Calculated properties

Formula, Symmetry, Functional, States at the Fermi level [per eV per atom]
monoclinic La8CuAu2, C2/m, DFT-r2SCAN, 0.90